Compound, Case, Functional, Pt-N(ring) bond order (Wiberg), Lowest Wiberg index between platinum and a hydroxo ligand, Maximum platinum–hydroxide bond order (Wiberg), Wiberg bond index (WBI) of the Pt–water bond
[Pt(C₃H₄N₂)(OH)₄(H₂O)] in water, "octahedral, singlet, ligand bound by 1 ring N, protonated at ring N; ligand, in any protonation state: imidazole", ωB97M-V/SMD//B3LYP-D4 with no outer waters, 0.40, 0.46, 0.61, 0.27